Simulation summary

[ZnCl<sub>4</sub>]2- (solvent: water) (tetrahedral, spin multiplicity 1) was studied in B3LYP-D4/C-PCM with 12 explicit outer waters, where its mean bond length ⟨Zn–Cl⟩ equals 2.323 Å, its hydrogen-bond number N<sub>HB</sub> (donor: solute, acceptor: outer waters) equals 0.00 and its number of H-bonds accepted by the solute from the outer waters equals 8.